| formula | symmetry | method | isotropic aggregate VS [km s⁻¹] | Debye characteristic temperature from elastic data [K] |
|---|---|---|---|---|
| SrCr₂C₂ | I4/mmm | GGA-PBEsol | 3.016 | 417.7 |